* α-AlF3, aluminum-site carbon (CAl): r²SCAN (remark: the spin is unsure) C site-projected magnetic moment inside the PAW augmentation sphere, defect charge -2 0.49 μB, C site-projected magnetic moment inside the PAW augmentation sphere, defect charge -3 0.93 μB
* B-Ta2O5, oxygen-site carbon (CO), occupying 8f with 2 Ta neighbours at an average 1.92 Å: r²SCAN (remark: this charge state isn't settled) C site-projected magnetic moment inside the PAW augmentation sphere, defect charge +1 0.23 μB